a-SiO2 terminated by OH at an areal density of 4.1 nm⁻², band of the wag of CH2 bonded to C and Si (mixed with the rock of CH3 bonded to C; one mode per cell) at the reacting site after the step O-H* + Si(nPr)(OMe)3 → O-Si(nPr)(OMe)2* + MeOH, in-plane cell area of 1.5 nm² | PBEsol (remark: not checked against measurements; one small patch, and a learned potential made the glass; the product may have lower forms) | infrared intensity I_⊥ (per cell, field perpendicular to the surface plane): 2.9 km/mol
fully passivated Ge(100)-2×1 with one OH on each dimer atom along one side of the row and one H on each along the other, band of the bend of OH bonded to Ge (2 modes per cell) at the reacting site before the step O-H* + Hf(NMe2)4 → O-Hf(NMe2)3* + HNMe2, in-plane cell area of 1.3 nm² | rev-vdW-DF2 (remark: not checked against measurements) | infrared intensity I_⊥ (per cell, field perpendicular to the surface plane): 57 km/mol
β-Si3N4(0001) with 6.0 NH2 and 6.0 NH per nm², band of the antisymmetric Si-H stretch of SiH3 bonded to N (one mode per cell) at the reacting site after the step N-H* + SiH3(NiPr2) → N-SiH3* + HNiPr2, 1.5 nm² cell | PBEsol (remark: not checked against measurements; the product may have lower forms; rough, from few k-points) | sum of the two in-plane components of the infrared intensity per cell: 210 km/mol
hydroxylated α-Al2O3(0001) surface with 15.3 bridging OH groups per nm², band of the bend of OH bonded to two Al (the 3rd highest in wavenumber of 3 such; one mode per cell) at the reacting site before the step O-H* + SiCl4 → O-SiCl3* + HCl, in-plane cell area of 1.4 nm² | PBEsol (remark: not checked against measurements; less sure, as it couples to atoms that were held; rough, from few k-points) | sum of the two in-plane components of the infrared intensity per cell: 630 km/mol
slab of Si(001) with an otherwise unterminated 2×1 surface, band of the wag of SiH2 bonded to two Si (one mode per cell) at the reacting site before the step SiH2* → Si* + H2(g) (bridging the two atoms of one dimer (Si and Si)), in-plane cell area of 2.4 nm² | PBEsol (remark: not checked against measurements) | infrared intensity I_⊥ (per cell, field perpendicular to the surface plane): 0.0 km/mol
hydroxylated m-HfO2(-111) with 2.3 terminal and 2.3 bridging OH groups per nm², band of the bend of OH bonded to two Hf (the lower in wavenumber of 2 such; one mode per cell) at the reacting site before the step O-H* + SiMe3Cl → O-SiMe3* + HCl, in-plane cell area of 1.3 nm² | r2SCAN+rVV10 (remark: not checked against measurements) | infrared intensity I_⊥ (per cell, field perpendicular to the surface plane): 35 km/mol
clean Si0.75Ge0.25(001)-2×1, band of the bend of SiH bonded to Ge and two Si (2 modes per cell) at the reacting site after the step Si2H6(g) → Si2H5* + H* (at the two atoms of one dimer (bare Si and bare Si)), 2.4 nm² cell | PBEsol (remark: not checked against measurements; the product may have lower forms) | infrared intensity I_⊥ (per cell, field perpendicular to the surface plane): 0.0 km/mol
(11-20)-oriented 4H-SiC with hydrogen surface termination outside the reaction site, band of the antisymmetric deformation of SiH3 bonded to C (the lower in wavenumber of 2 such; one mode per cell) at the reacting site after the step SiH4(g) → SiH3* + H* (at two bonded surface atoms (bare Si and bare C)), in-plane cell area of 1.1 nm² | PBEsol (remark: not checked against measurements; the product may have lower forms) | infrared intensity I_⊥ (per cell, field perpendicular to the surface plane): 7.1 km/mol
otherwise H-covered Si0.5Ge0.5(001)-2×1, band of the Si-Si stretch of SiH3 bonded to Si (mixed with the motion of the slab's own bonds; 2 modes per cell) at the reacting site after the step Si2H6(g) → SiH3* + SiH3* (at the two atoms of one dimer (bare Si and bare Si)), 2.5 nm² cell | r2SCAN+rVV10 (remark: not checked against measurements; this method's intensities are noisy on Si and Ge, and weak ones by twofold or more; the product may have lower forms) | infrared intensity I_⊥ (per cell, field perpendicular to the surface plane): 0.0 km/mol